Calculated properties

InSnI3 (No. 63), S incorporated on the I sublattice (site 2 of 2), 1/18 substitution / hybrid DFT (HSE06) / substitution energy E_sub 0.85 eV
Ge3Si3N8 (No. 143), Al incorporated on the Ge sublattice (site 1 of 2), 1/6 substitution / MACE-MPA-0 (machine-learned potential) / substitution energy E_sub -1.90 eV
MgTiZn2 (No. 123), In incorporated on the Zn sublattice, 1/16 substitution / DFT (r2SCAN) / substitution energy E_sub 0.19 eV
Pt2Al3 (No. 164), Pb incorporated on the Al sublattice (11-fold site), 1/27 substitution / DFT (r2SCAN) / substitution energy E_sub 2.58 eV
Ag2In2STe3 (No. 5), O incorporated on the S sublattice, 1/4 substitution / hybrid DFT (HSE06) (remark: doubtful: it includes the strain energy of another functional's geometry) / substitution energy E_sub -0.22 eV
Pd2In3 (P-3m1), Y substituting for In (11-fold site), 1 in 18 / OFR2 (remark: doubtful: it includes the strain energy of another functional's geometry) / substitution energy E_sub -0.57 eV
Zr4C3O (No. 65), F incorporated on the O sublattice, 1/4 substitution / DFT-PBEsol / substitution energy E_sub 1.35 eV
Zr2SnSiTe2 (No. 115), Hf incorporated on the Zr sublattice, 1/8 substitution / SG4 / substitution energy E_sub 0.41 eV